DFT results

TlNaH2O2 [Pm]
functional: DFT (PBEsol)
ΔEf: -1.06 eV/atom

Cu4CoIrMoW [Amm2, no. 38]
functional: r2SCAN meta-GGA
cell parameter a: 4.266 angstrom
cell parameter along the b axis: 5.212 angstrom
c lattice constant: 9.299 angstrom
crystallographic density Dx: 12.61 g/cm3
average distance from each atom to its closest neighbor: 2.486 angstrom
shortest bond length from Mo to its first coordination sphere: 2.477 angstrom